Crystal & Space group & Case & Functional & Remark & Result \\
\hline
WCl$_{6}$/W(110), clean surface & - & coverage 0.88 per nm², reacted: split into WCl4 (on W) and 2 × Cl (on W), 2 W-Cl bonds opened & rev-vdW-DF2 & - & shortest bond length between adsorbate W and surface W 2.58 Å \\
SiH$_{3}$CH$_{3}$ + SiH$_{2}$ → CH$_{3}$SiH$_{2}$SiH$_{3}$ (insertion, gas phase) & - & - & CCSD(T)//ωB97X-D3(BJ) & - & reaction enthalpy ΔH$_{r}$ (298 K) -221.7 kJ mol⁻¹ \\
gas-phase dissociation ScH(vinyl)2 → Sc(vinyl)2 + H & - & - & PBE0-D3(BJ)//ωB97X-D3(BJ) & not checked against measurements & energy required to break the bond at T = 0 K 3.04 eV \\
the reaction CC(C)O* → CCO* + C* on Mo(321) & - & - & r²SCAN+rVV10//rev-vdW-DF2 & the same calculation in rev-vdW-DF2 missed its lab check & intrinsic activation energy of the surface step, from the adsorbed reactant 1.06 eV \\
amorphous-phase InGaZnO$_{4}$ & - & O atom (bonded to 2 In and 1 Ga; 3.48 Å from the defect) at an O vacancy holding one H (charge -1; as H on metal; the missing O was bonded to 2 Ga and 1 Zn; nearest metals In at 2.0 Å, In at 2.1 Å, In at 2.4 Å, Ga at 2.8 Å and Ga at 3.5 Å) & r²SCAN & not checked against measurements; a learned potential made the glass; it may ionize in a larger cell; metals trap two of the electrons, and in HSE06 such forms are almost never as stable as charge +1; without the cell's charged background, about 0.2 eV higher per unit of positive charge; with the core hole its sign may differ & O 1s binding energy shift in the initial-state approximation, relative to the O mean in the pristine film -0.38 eV; initial-state ΔBE(O 1s) vs. the same atom without the defect -0.50 eV \\
tetragonal polymorph of Hf$_{0.5}$Zr$_{0.5}$O$_{2}$ (P42/nmc) with silicon replacing 6.25% of the host cations & - & -1% biaxial strain relative to the polar phase's (111) plane, lowest-energy orientation for this phase, one Hf$_{15}$Zr$_{15}$Si$_{2}$O$_{64}$ SQS cell & LDA & not checked against measurements; the tetragonal cell is distorted, and is tetragonal only on average & ⟨ε$_{∞}$⟩ 5.21 \\
rutile GeO$_{2}$ & - & S-for-O substitution ($\mathrm{S_{O}}$), BTE-RTA at 300 K, neutral defect density of 1e20 cm^-3 & PBEsol (partly with r²SCAN force constants) + T-matrix and Boltzmann transport & the same calculation in r2SCAN missed its lab check & upper cutoff frequency for 50% of the cumulative phonon thermal conductivity 3.6 THz; phonon mean free path (MFP) at which cumulative κ reaches 50% of the total 55 nm \\
amorphous In-Ga-Zn oxide (In:Ga:Zn = 4:1:1) & - & O atom (bonded to 2 In and 1 Ga; 3.81 Å from the defect) at interstitial H (charge +1; as a hydroxyl; nearest metals In at 2.4 Å, In at 2.6 Å, In at 2.7 Å, Zn at 2.7 Å and In at 3.1 Å) & HSE06 on r²SCAN geometries & such values missed their lab check; a learned potential made the glass; the sign means little, as η is near 1 & nuclear quadrupole coupling constant C_Q of ¹⁷O -3.99 MHz \\
CH$_{2}$C(C)CH$_{2}$ + O → CH$_{2}$C(C)CH + OH reaction with all species adsorbed on Ru(0001) & - & - & r²SCAN+rVV10//rev-vdW-DF2 & the same calculation in rev-vdW-DF2 missed its lab check & activation energy E$_{a}$ (reference: reactants adsorbed separately) 1.84 eV \\
gaseous SnH3Cl & - & name: chlorotrihydridotin & binary-encounter-Bethe (BEB) theory on Hartree-Fock orbitals with an ωB97M-V threshold & - & maximum total ionisation cross section by electron impact 8.46 Å² \\
a-SiO$_{2}$ (4.1 OH/nm²) & - & C atom (in a molecule with no bond to the surface; bonded to 2 H, O and C; C-O 1.43 Å, C-C 1.51 Å; one of 2 alike) of intact adsorbed (3-aminopropyl)triethoxysilane, surface concentration Γ = 0.69 nm⁻² & HSE06 ΔSCF on r²SCAN+rVV10 geometries & not checked against measurements; one small patch, and a learned potential made the glass; the surface is metastable, as it has a lower form & core-level C 1s binding-energy shift (relative to C bonded to 2 H, O and C in gaseous APTES) 0.66 eV \\
the aqueous cleavage of the Si-O bond of Si(OSiH3)2(CH3)-OSiH3 (a cluster model of a low-k organosilicate) by water (helped by F⁻) & - & 3 further explicit waters, etchant at 1 mol/L, an alternative to the lowest path found, direct path with no adduct & r²SCAN-D4/SMD//B3LYP-D4 & this method missed its lab check & ΔG‡ at 25 °C (maximum rise in G from the reactants or any prior minimum) 108.8 kJ mol⁻¹ \\
polar orthorhombic (Pca21) Hf0.5Zr0.5O2 with Y on 6.25% of the cation sites, Ce on 3.12% of the cation sites and compensating vacancies on 1.56% of the O sites & - & stress-free, one quasi-random Zr15Hf14Y2CeO63 cell & LDA & - & average low-frequency dielectric constant at constant strain 23.8; static k value along the long a-axis at fixed strain 20.7; constant-strain static dielectric constant, b-axis component 25.1; static relative permittivity ε$_{r}$ along the polar c-axis at constant strain 25.6 \\
B-Nb$_{2}$O$_{5}$ & - & As at an interstitial site ($\mathrm{As_{i}}$) & r²SCAN & - & arsenic Bader net charge at a total defect charge of +5 2.92 e; arsenic Bader net charge at a total defect charge of +3 1.91 e; arsenic Bader net charge at a total defect charge of -1 0.42 e \\
HCl adsorbed on fluorinated monoclinic HfO$_{2}$(001) with 7.6 bridging F per nm² & - & coverage 0.95 per nm², reacted: split into Cl (on Hf) and H (on O), 1 Cl-H bond opened & HSE06-D3//r²SCAN+rVV10 & not checked against measurements; one of several forms of this termination; the surface is metastable, as it has a lower form & reactive chemisorption energy, gas-phase reference (negative = exothermic) -1.44 eV \\
otherwise hydrogen-covered silicon (110) face & - & band of the Si-H stretch of SiH bonded to Ge and two Si (one mode per cell) at the reacting site after the step SiH2Cl2(g) → SiH2Cl* + Cl* (at two bonded surface atoms (bare Ge and bare Ge)), in-plane cell area of 1.3 nm² & r²SCAN+rVV10 & the product may have lower forms & average interatomic distance in the bonds that stretch 1.491 Å; Cartesian IFC between the bonded atoms in the bond direction 16.2 eV/Å² \\
free pair of neutral silicon and chromium atoms & - & lowest-energy state found, separate α and β spatial orbitals & scalar-relativistic r²SCAN & - & spin-squared expectation value ⟨S²⟩ at 0.45 Å 0.00; spin-squared expectation value ⟨S²⟩ at 0.5 Å 0.00; spin-squared expectation value ⟨S²⟩ at 0.6 Å 0.00; spin-squared expectation value ⟨S²⟩ at 0.7 Å 1.11; spin-squared expectation value ⟨S²⟩ at 0.8 Å 0.92; spin-squared expectation value ⟨S²⟩ at 0.9 Å 2.01 \\
rutile SnO2 & P42/mnm & N on O's site next to interstitial H, charge +1, spin 1/2, about Cs symmetry, nucleus: Sn with 5 O at 2.03 to 2.07 Å and 1 N at 2.13 Å, 2.13 Å from the atom with the most spin & PBEsol on HSE06 geometries & a lower, rearranged state exists & Voronoi spin population of the atom -0.004 electrons \\
H-transfer step from adsorbed CCHCHCHC to the Co(0001) surface, CCHCHCHC* → CCHCCHC* + H* & - & - & harmonic transition-state theory on r²SCAN+rVV10//rev-vdW-DF2 & the same calculation in rev-vdW-DF2 missed its lab check on barriers; its magnetic state may differ from rev-vdW-DF2's & log10 k$_{fwd}$ (s⁻¹) at 200 °C 0.4; log10 k$_{fwd}$ (s⁻¹) at 300 °C 2.6; log10 k$_{fwd}$ (s⁻¹) at 400 °C 4.1; common logarithm of the rate constant of the back reaction in s⁻¹ per site, at 300 °C and unit coverages 8.2 \\
CSi & P6$_{3}$mc & V_Si at the Si core of the basal-plane 30° Shockley partial, 4H polytype, Burgers vector 1/3⟨1-100⟩, line along ⟨11-20⟩, glide plane (0001), core structure: glide set, with its core atoms paired along the line, one defect per 12.3 Å of line & r²SCAN & not checked against measurements; a neighbour fills the vacancy at the core or in the bulk & bulk defect level (-1/-2) above E$_{v}$ 2.01 eV; bulk defect level (-2/-3) above E$_{v}$ 2.33 eV \\
TiN(001)/m-HfO$_{2}$(010)/TiN(001) stack & - & Ti atom (bonded to 1 H at 1.85 Å and 5 N at 2.01 to 2.18 Å; bonded to the added H; in the electrode's outer plane) at interstitial H (1.7 Å into the monoclinic HfO2(010) from the electrode's outer plane) in a stack & LAK ΔSCF on r²SCAN geometries & atoms' shifts narrowly missed their lab check; one small model of the interface; the stack has a lower, rebuilt form; includes a wider rearrangement of the stack; atoms move off their sites & Ti 2p3/2 core-electron binding energy (CEBE) from the Fermi level, with one-line calibration to experiment 454.75 eV; Ti 2p binding energy shift with respect to the average peak position within the electrode without the defect -0.22 eV \\
diamond-cubic Ge & Fd-3m & Ni on Ge's site, net spin 1 μB at charge -1 and 2 μB at charge -2 & DD-r²SCAN & the spin is unsure; such values missed their lab check & Franck–Condon relaxation energy in charge state -1 after a vertical transition from charge state -2 0.05 eV; Huang–Rhys factor S for relaxation in charge state -1 from the geometry of charge state -2 4.4; ħω_eff, charge state q = -1, along the -1/-2 configuration coordinate 11 meV; Franck–Condon relaxation energy in charge state -2 after a vertical transition from charge state -1 0.06 eV; Huang–Rhys factor S for relaxation in charge state -2 from the geometry of charge state -1 5.1; ħω_eff, charge state q = -2, along the -1/-2 configuration coordinate 12 meV \\
dangling orbital on indium coordinated by two As and one O in the vicinity of the interface that HfO$_{2}$ forms with the In-terminated (001) surface of InAs & - & 0.3 Å into the InAs from interface 1, the upper cation-terminated (001) face of InAs against HfO2, total charge +1, reaction: In-H + H on an anion → bare In + H2 & HISS & one path at one site in one model; an end point may not be fully relaxed; not checked against measurements & ΔE‡ (forward) 0.95 eV \\
vacant O site near the boundary between non-crystalline HfO$_{2}$ and non-crystalline InGa$_{3}$Zn$_{2}$O$_{8}$ & - & distance to interface 1 = 2.0 Å, in a-HfO$_{2}$, neighbors 3 × Hf, 1 × Zn, E$_{F}$ − E$_{VBM}$(a-InGa$_{3}$Zn$_{2}$O$_{8}$) = 0, μ from the O$_{2}$ molecule & HSE06 & one site in one model; includes a wider rearrangement of the stack; a lower structure may be missing; not checked against measurements & formation energy of the +2 charge state -3.66 eV \\